compound	space group	system	theory	remark	surface energy [J/m2]
Zr₂Ta₃Si₄	P2₁/c	(102) surface	r2SCAN	-	2.35
Pd₅Se	C2/m	(211̄) surface	r2SCAN	-	0.85
ordered In₀.₅Ga₀.₅AlO₃	Pna2₁	(010) surface	r2SCAN	-	1.60
YSi2	P6/mmm	(10-11) surface	r2SCAN	-	0.61
Zr₂Si (dizirconium silicide)	P6̄2m	(101̄0) surface	r2SCAN	-	2.04
HfTi₄N₄	C2/m	(201) surface	r2SCAN	-	1.75
Ba₇HfTa₈O₁₆N₈	Pmm2	(010) surface	r2SCAN	-	1.36
Zr3Ge2	P4/mbm	(111) surface	r²SCAN+rVV10	-	2.11
Ca₂MoO₅	C2	(110) surface	r2SCAN	may be polar	0.62
TaSe₃ (tantalum triselenide)	P2₁/m	(101̄) surface	r²SCAN+D4	-	0.16
Lu₂CoRu₃	R3̄m	(011̄2) surface	r2SCAN	-	2.13
K₃NbTe₄	I4̄3m	(100) surface	r²SCAN+rVV10	-	0.27
ScCoAl	Cmcm	(011) surface	r2SCAN	-	1.81
Hf₃Co₂Zn₃	P6̄2m	(112̄0) surface	r2SCAN	-	1.93
PtBrCl	R3̄m	(134̄1) surface	r²SCAN+rVV10	-	0.18
MoB₃ (molybdenum triboride)	R3̄m	(202̄5) surface	PBEsol	-	3.33
L12 ScPt₃	-	(221) surface	r2SCAN	-	2.14
L12 TaRh₃	-	(221) surface	PBEsol	-	3.01
LaCuOS (lanthanum copper oxysulfide)	P4/nmm	(103) surface	r2SCAN	-	0.78
Co2VGa	Fm-3m	(331) surface	r2SCAN	-	2.71
TaPd12In3	I4/mmm	(001) surface	r2SCAN	-	1.43
Sm₄Cu₅P₇	I4̄2m	(102) surface	r²SCAN+rVV10	-	1.11
Pd₂AuHg	Fm3̄m	(110) surface	RPBE	-	0.70
LaNi₂SbO₆	P1̄	(001) surface	r²SCAN+U+rVV10	-	1.33
MgAl₁₀O₁₆	R3m	(101̄1) surface	r2SCAN	may be polar	1.76
RbMoO₂(AsO₄)	Fddd	(111) surface	r2SCAN	-	0.31
Be8Sn7GeAs12P4	P1	(2-10) surface	r2SCAN	may be polar	0.92
TlCuTe	P6̄m2	(101̄0) surface	r²SCAN+rVV10	-	0.40
BaGa2I6	P42/m	(112) surface	r²SCAN+rVV10	-	0.18
Sc2AsSe	R-3m	(10-14) surface	PBEsol	-	0.66
Hf₃V₃N	Fd3̄m	(311) surface	r²SCAN+rVV10	-	2.68
LaAsP₄	P2₁/m	(120) surface	r²SCAN+rVV10	-	0.84